Calculated properties

## amorphous InGaZnO4, In atom (bonded to 5 O; to 6 O without the defect; 3.03 Å from the defect) at an O vacancy with one H 3.5 Å away (charge -1; as H on metal; the missing O was bonded to 3 In and 1 Zn; the metals nearest to the vacant site are Zn at 1.5 Å, Zn at 1.7 Å, Zn at 1.8 Å, Zn at 2.4 Å and Zn at 3.2 Å)
r²SCAN results
remark: such values missed their lab check, which had only other elements; a learned potential made the glass; metals trap two of the electrons, and in HSE06 such forms are almost never as stable as charge +1; includes a lasting rearrangement of the glass
quadrupole coupling constant C_Q of ¹¹⁵In: -252 MHz
asymmetry parameter of the nuclear quadrupole interaction: 0.82

## amorphous In-Ga-Zn-O (In:Ga:Zn = 2:1:2), In atom (bonded to 6 O; 3.74 Å from the defect) at an O vacancy holding one H (charge +1; as H on metal; the missing O was bonded to 2 Ga and 1 Zn; nearest metals Ga at 1.7 Å, Zn at 2.1 Å, Ga at 2.8 Å, Zn at 2.9 Å and In at 3.4 Å)
r²SCAN results
remark: such values missed their lab check, which had only other elements; a learned potential made the glass; includes a lasting rearrangement of the glass
quadrupole coupling constant C_Q of ¹¹⁵In: -134 MHz
asymmetry parameter of the nuclear quadrupole interaction: 0.01

## amorphous In-Ga oxide (In:Ga = 3:1), In atom (bonded to 6 O; 3.94 Å from the defect) at an O vacancy (charge 0; the missing O was bonded to 3 In and 1 Ga; nearest metals In at 1.5 Å, In at 2.4 Å, Ga at 2.5 Å, In at 2.6 Å and In at 2.8 Å)
r²SCAN results
remark: such values missed their lab check, which had only other elements; a learned potential made the glass; it may ionize in a larger cell; includes a lasting rearrangement of the glass
quadrupole coupling constant C_Q of ¹¹⁵In: 174 MHz
asymmetry parameter of the nuclear quadrupole interaction: 0.89

## a-In-Zn-O (cation ratio In:Zn = 1:2), In atom (bonded to 5 O at 2.10 to 2.24 Å), defect-free, quenched sample 6
r²SCAN results
remark: such values missed their lab check, which had only other elements; a learned potential made the glass
quadrupole coupling constant C_Q of ¹¹⁵In: 156 MHz
asymmetry parameter of the nuclear quadrupole interaction: 0.51

## amorphous In-Ga-Zn-O (In:Ga:Zn = 10:1:1), In atom (bonded to 5 O; to 6 O without the defect; 2.23 Å from the defect) at an O vacancy (charge +2; the missing O was bonded to 3 In and 1 Zn; nearest metals In at 2.0 Å, Zn at 2.2 Å, In at 2.2 Å, In at 2.9 Å and Zn at 3.1 Å)
LAK on r2SCAN geometries results
remark: such values missed their lab check, which had only other elements; a learned potential made the glass; includes a lasting rearrangement of the glass
quadrupole coupling constant C_Q of ¹¹⁵In: 117 MHz

## a-In-Zn-O (cation ratio In:Zn = 2:1), In atom (bonded to 5 O at 2.04 to 2.29 Å), defect-free, quenched sample 8
HSE06 on r2SCAN geometries results
remark: such values missed their lab check, which had only other elements; a learned potential made the glass
quadrupole coupling constant C_Q of ¹¹⁵In: -324 MHz

## a-In-Ga-O (cation ratio In:Ga = 1:2), In atom (bonded to 5 O; 3.49 Å from the defect) at interstitial H (charge -1; as H on metal; nearest metals Ga at 1.7 Å, In at 2.1 Å, Ga at 2.5 Å, Ga at 3.1 Å and Ga at 3.4 Å)
LAK on r2SCAN geometries results
remark: such values missed their lab check, which had only other elements; a learned potential made the glass; usually not the lowest form at this charge
quadrupole coupling constant C_Q of ¹¹⁵In: -283 MHz

## amorphous In-Ga-Zn-O (In:Ga:Zn = 3:2:1), In atom (bonded to 6 O; 2.70 Å from the defect) at interstitial H (charge +1; as a hydroxyl; nearest metals Ga at 2.3 Å, Zn at 2.5 Å, Ga at 2.7 Å, In at 2.7 Å and Ga at 3.0 Å)
HSE06 on r2SCAN geometries results
remark: such values missed their lab check, which had only other elements; a learned potential made the glass
quadrupole coupling constant C_Q of ¹¹⁵In: -311 MHz